Computed values

* step with initial state cyclo[C(CH3)(NCH3)N(CH3)Si]* and final state SiC(CH3)(NCH3)2* on Ru (10-11): harmonic transition-state theory on optB88-vdW//rev-vdW-DF2 (remark: the same calculation in rev-vdW-DF2 missed its lab check on barriers; a pose with a barely broken bond is lower; only an estimate, as no saddle converged; further bonds break past the saddle) log10 kf(200 °C) in s⁻¹ -8.5, log10 kf(300 °C) in s⁻¹ -4.6, log10 kf(400 °C) in s⁻¹ -1.9